At the PBEsol with a finer k-mesh on r2SCAN+rVV10 geometries level, a ferroelectric o-phase (Pca21) Hf0.5Zr0.5O2 (111) layer between two grounded Ru (0001) contacts (6 cation planes thick, ordered alloy, hcp Ru strained to fit the film, abrupt single-domain model, polarization counted from cubic fluorite, with 1 O added for each outermost cation at its top interface) (remark: not checked against measurements) shows an areal energy difference ΔE/A (polarised up minus polarised down) of -0.48 J m-2. At the LDA on r2SCAN+rVV10 geometries level, the TiN/o-Hf0.5Zr0.5O2/TiN stack in short circuit ((001)-oriented Pca2_1 film, Ti-terminated (111) electrodes) (8 cation planes thick, ordered alloy, rock-salt TiN strained to fit the film, abrupt single-domain model, polarization counted from cubic fluorite, with Ti in place of all the outermost cations at its top interface) (remark: not checked against measurements) shows an areal energy difference ΔE/A (polarised up minus polarised down) of -0.21 J m-2. At the PBEsol with a finer k-mesh on r2SCAN+rVV10 geometries level, a shorted capacitor of polar (Pca21) Hf0.5Zr0.5O2 (001) on Ti-ended TiN(111) and under W(110) (8 cation planes thick, ordered alloy, rock-salt TiN and bcc W strained to fit the film, abrupt single-domain model, polarization counted from cubic fluorite) (remark: not checked against measurements) shows an areal energy difference ΔE/A (polarised up minus polarised down) of -0.67 J m-2. At the LDA on r2SCAN+rVV10 geometries level, a shorted capacitor of tetragonal (P4mm) PbTiO3 (001) between RuO2-ended SrRuO3(001) electrodes (17 cation planes thick, ending in PbO, cubic perovskite SrRuO3 strained to fit the film, abrupt single-domain model, with Sr in place of all the outermost cations at its top interface) (remark: not checked against measurements) shows an areal energy difference ΔE/A (polarised up minus polarised down) of -0.14 J m-2. At the r2SCAN+rVV10 level, a tetragonal P4mm PbTiO3(001) ferroelectric capacitor with Pt(001) electrodes under short-circuit boundary conditions (17 cation planes thick, ending in PbO, fcc Pt strained to fit the film, abrupt single-domain model, with Sr in place of all the outermost cations at its top interface) (remark: not checked against measurements) shows an areal energy difference ΔE/A (polarised up minus polarised down) of 0.40 J m-2. According to PBEsol with a finer k-mesh on r2SCAN+rVV10 geometries, a shorted capacitor of wurtzite Al0.67Sc0.33N (0001) on Ti-ended TiN(111) and under Al(111) (8 cation planes thick, ordered alloy with zigzag chains of the rarer cation, rock-salt TiN and fcc Al strained to fit the film, abrupt single-domain model) (remark: not checked against measurements; the bottom electrode is strained by up to 5.6%; an electrode reconstructed) has an areal energy difference ΔE/A (polarised up minus polarised down) of -0.79 J m-2. According to PBEsol with a finer k-mesh on r2SCAN+rVV10 geometries, a shorted capacitor of tetragonal (P4mm) BaTiO3 (001) between Co-ended CoAl(001) electrodes (16 cation planes thick, ending in TiO2 below and BaO above, CsCl-type CoAl strained to fit the film, abrupt single-domain model) (remark: not checked against measurements) has an areal energy difference ΔE/A (polarised up minus polarised down) of 0.02 J m-2. According to r2SCAN+rVV10, a shorted capacitor of polar (Pca21) Hf0.5Zr0.5O2 (001) on W(110) and under Mo(110) (8 cation planes thick, ordered alloy, bcc W and bcc Mo strained to fit the film, abrupt single-domain model, polarization counted from cubic fluorite) (remark: not checked against measurements) has an areal energy difference ΔE/A (polarised up minus polarised down) of 0.16 J m-2 and a top-electrode voltage that equalises the energies of the two polarisation states (to first order) of -0.14 V. According to PBEsol with a finer k-mesh on r2SCAN+rVV10 geometries, the Al(111)/w-Al0.67Sc0.33N(0001)/Al(111) capacitor in short circuit (8 cation planes thick, ordered alloy with zigzag chains of the rarer cation, fcc Al strained to fit the film, abrupt single-domain model, with 1/3 O added for each outermost cation at its top interface) (remark: not checked against measurements; an electrode reconstructed) has an areal energy difference ΔE/A (polarised up minus polarised down) of -0.21 J m-2. At the PBEsol with a finer k-mesh on r2SCAN+rVV10 geometries level, a ferroelectric o-phase (Pca21) Hf0.5Zr0.5O2 (001) layer between two grounded W (110) contacts (8 cation planes thick, ordered alloy, bcc W strained to fit the film, single domain, polarization counted from cubic fluorite, with Si in place of all the outermost cations at its top interface) (remark: not checked against measurements; an interface reacted) shows an areal energy difference ΔE/A (polarised up minus polarised down) of 0.12 J m-2. At the spin-polarized r2SCAN+rVV10 on geometries relaxed without spin level, a tetragonal BaTiO3(001) film (space group P4mm) between two short-circuited RuO2-terminated SrRuO3(001) electrodes (17 cation planes thick, ending in BaO, cubic perovskite SrRuO3 strained to fit the film, abrupt single-domain model, with Pb in place of all the outermost cations at its top interface) (remark: not checked against measurements) shows an areal energy difference ΔE/A (polarised up minus polarised down) of 0.03 J m-2. At the PBEsol with a finer k-mesh on r2SCAN+rVV10 geometries level, the Pt(111)/w-Al0.67Sc0.33N(0001)/Pt(111) capacitor in short circuit (8 cation planes thick, ordered alloy with zigzag chains of the rarer cation, fcc Pt strained to fit the film, abrupt single-domain model, with 2/3 N added for each outermost cation at its top interface) (remark: not checked against measurements; an electrode reconstructed) shows an areal energy difference ΔE/A (polarised up minus polarised down) of -0.64 J m-2.